Calculated properties

B3LYP run on triclinic Bi5GaGeSi5O21 in P1 finished: V/N = 13.6 Å^3/atom
r²SCAN run on cubic Ni5Zn8 in I-43m finished: V/N = 12.2 Å^3/atom
r²SCAN run on triclinic Li2Ba3Cu2MgGe2SiS12 in P1 finished: V/N = 23.4 Å^3/atom
HSE06 run on rhombohedral DyCuO2 in R-3m (remark: 4f moments left out) finished: net spin moment = 0.00 μ_B/atom
GGA-PBEsol run on Ta2AlB6 in P6/mmm finished: crystallographic density D_x = 9.42 g/cm3, ΔE vs. competing phases = 57 meV/atom, DOS at E_F = 0.26 per eV per atom
r²SCAN run on monoclinic SiS2 in P2_1/c finished: high-frequency dielectric constant ε_∞ (r2SCAN) = 4.36
r²SCAN run on hexagonal CaAl3C2N in P6_3/mmc finished: rigidity modulus = 118 GPa, elastic modulus = 281 GPa
r²SCAN run on CaCo2Si2 in P4/nmm finished: r.m.s. velocity on the Fermi surface = 3.76 10⁵ m/s, ω_p (E ∥ a) = 4.33 eV, unscreened plasma frequency along b = 4.33 eV, plasma frequency for light polarized along c = 2.33 eV
r²SCAN run on cubic ScAg12(3 1 0) slab in Im-3 finished: surface energy = 0.58 J/m2
r2SCAN+rVV10, for its lowest face run on rhombohedral AgTa3V2O13 in R-3c finished: surface formation energy per unit area = 0.53 J/m2
r²SCAN run on triclinic MnGa2(2 1 2) slab in P-1 finished: surface energy = 1.00 J/m2
r²SCAN run on monoclinic AuAl in C2/m finished: bulk modulus B_0 = 117 GPa